Calculated properties

Within PBEsol, V substituting for Mo in Mo2GaC MAX phase in P63/mmc (1 in 16) is found to have a substitution energy of -0.85 eV.

Within PBEsol, a Mn dopant on a Sb site (MnSb) in Ba2 Mg1 O6 Sb1 in Fm-3m (1 of 4 replaced) (remark: doubtful) is found to have a substitution energy of 0.03 eV.

Within r2SCAN, a Ga dopant on a Ti site (GaTi) in zirconium titanium nitride ZrTi$_{2}$N$_{4}$ in Cmcm (1 of 12 replaced) is found to have a substitution energy of 4.97 eV.

Within MACE-MPA-0+D3(BJ) (machine-learned potential), a Cu dopant on a Hg site (CuHg) (site 1 of 2) in ordered Hg$_{0.75}$Zn$_{0.25}$Te in I-42m (1 of 12 replaced) is found to have a substitution energy of 0.18 eV.

Si substituting for Ti (11-fold site) in Ti in P6/mmm (1 in 36) was studied in WC (remark: doubtful: it includes the strain energy of another functional's geometry), where its substitution energy equals -1.26 eV.

A Sn dopant on an Al site (SnAl) (site 3 of 4) in intermetallic Ru$_{5}$Rh$_{2}$Al$_{7}$ in P2/m (1 of 14 replaced) was studied in r2SCAN+rVV10, where its substitution energy equals 1.25 eV.

Within PBEsol, a Ge dopant on a Si site (GeSi) in La4 Sb1 Si2 in I-42d (1 of 8 replaced) is found to have a substitution energy of -0.41 eV.

A Ta dopant on a Nb site (TaNb) (site 2 of 2) in hafnium niobium molybdenum nitride HfNb$_{2}$Mo$_{3}$N$_{6}$ in P312 (1 of 6 replaced) was studied in LAK (remark: doubtful: it includes the strain energy of another functional's geometry), where its substitution energy equals 0.18 eV.

Within r2SCAN, a Ge dopant on a P site (GeP) in Al1 H1 Li1 O5 P1 in P-1 (1 of 4 replaced) is found to have a substitution energy of 5.62 eV.

Within HSE06, a vanadium dopant on a Mo site in molybdenum nitride MoN in P3m1 (1 of 18 replaced) (remark: doubtful: the cell isn't fully relaxed) is found to have a substitution energy of -2.21 eV.

Within HSE06, a Se dopant on a S site (SeS) in Ag3 F2 S1 in C2/m (1 of 5 replaced) is found to have a substitution energy of -0.22 eV.

A Ge dopant on a P site (GeP) (site 4 of 6) in As1 Ga7 P6 in Cm (1 of 12 replaced) was studied in LDA (remark: doubtful: it includes the strain energy of another functional's geometry), where its substitution energy equals 1.42 eV.

Within PET-OMat-S (machine-learned potential), an As dopant on a Se site (AsSe) in Cd1 Cu2 S2 Se2 Sn1 in Fmm2 (1 of 8 replaced) is found to have a substitution energy of 1.00 eV.

Within LDA, a Co dopant on an Al site (CoAl) (next to 1 N) in Al2 In6 N5 P3 in P1 (1 of 4 replaced) (remark: doubtful: it includes the strain energy of another functional's geometry) is found to have a substitution energy of 2.03 eV.

Within r2SCAN, a P dopant on a Se site (PSe) (site 2 of 2) in S3 Se2 Te3 Zn8 in Pm (1 of 4 replaced) is found to have a substitution energy of 1.71 eV.

N substituting for O (site 1 of 6) in CoI2O6 in P21 (1 in 24) was studied in HSE06, where its substitution energy equals 4.46 eV.

Within PBEsol, Pb substituting for V in VSi2 in P3212 (1 in 9) is found to have a substitution energy of 6.87 eV.

Zr substituting for Ca in CaAl2O4 in P21/m (1 in 4) was studied in PBEsol, where its substitution energy equals 3.50 eV.

Within r2SCAN+D3(BJ), an O dopant on a S site (OS) (5-fold site) in Ge1 Na2 S3 in P2$_{1}$/c (1 of 12 replaced) is found to have a substitution energy of -1.14 eV.

Within MS2, an Au dopant on a Ta site (AuTa) in M'-type LuTaO$_{4}$ (1 of 4 replaced) (remark: doubtful: it includes the strain energy of another functional's geometry) is found to have a substitution energy of 11.45 eV.

Within HSE06, an Ir dopant on a Nb site (IrNb) in ferroelectric LiNbO$_{3}$ in R3c (1 of 8 replaced) (remark: doubtful: it includes the strain energy of another functional's geometry) is found to have a substitution energy of 8.76 eV.

Within optB88-vdW, Si substituting for Ti in TiCr2 in Fd-3m (1 in 8) (remark: doubtful: it includes the strain energy of another functional's geometry) is found to have a substitution energy of 0.38 eV.

Rh substituting for Co in Mn2CoAl in F-43m (1 in 8) was studied in MACE-MPA-0 (machine-learned potential), where its substitution energy equals -0.40 eV.

Within PBEsol, a S dopant on an As site (SAs) (site 2 of 4) in Al3 As4 B3 Sb2 in P3m1 (1 of 12 replaced) is found to have a substitution energy of 0.02 eV.

An As dopant on a Sn site (AsSn) in rhodium tin antimonide Rh$_{6}$SnSb in Fm-3m (1 of 4 replaced) was studied in HSE06, where its substitution energy equals 0.12 eV.

Au substituting for Pd in CaMgPd2Si2 in P-3m1 (1 in 18) was studied in r2SCAN+D3(BJ)+SOC, where its substitution energy equals 0.40 eV.

A Ti dopant on a Sc site (TiSc) (14-fold site) in intermetallic Mg$_{4}$Sc$_{3}$Ag in P4/mmm (1 of 12 replaced) was studied in AM05 (remark: doubtful: it includes the strain energy of another functional's geometry), where its substitution energy equals 0.77 eV.

Within HSE06, a Ga dopant on a Ca site (GaCa) in calcium ruthenium oxide Ca$_{2}$Ru$_{2}$O$_{7}$ in I4$_{1}$/amd (1 of 8 replaced) (remark: doubtful: it includes the strain energy of another functional's geometry) is found to have a substitution energy of 0.47 eV.

Ta substituting for W (site 5 of 5) in W5MoN6 in P3m1 (1 in 20) was studied in PBEsol, where its substitution energy equals -1.01 eV.

Within mBEEF, an Ag dopant on a W site (AgW) in tetragonal BaWO$_{4}$ (1 of 4 replaced) is found to have a substitution energy of 14.00 eV.

Within HSE06, a P dopant on a S site (PS) (site 2 of 3) in H1 K3 O1 S4 W1 in Pmn2$_{1}$ (1 of 16 replaced) is found to have a substitution energy of 2.79 eV.

A Se dopant on a Te site (SeTe) in platinum bismuth telluride Pt$_{2}$Bi$_{3}$Te in P-3 (1 of 6 replaced) was studied in AM05 (remark: doubtful: it includes the strain energy of another functional's geometry), where its substitution energy equals 0.09 eV.